First-principles data

- CdSeO4 [Cmcm]: GGA-PBEsol shear modulus (Hill average) 22.83 GPa, Young's modulus (Hill average) 59.62 GPa, Poisson's ratio (Hill average) 0.306, longitudinal speed of sound in a polycrystal 4.068 km/s, transverse speed of sound in a polycrystal 2.152 km/s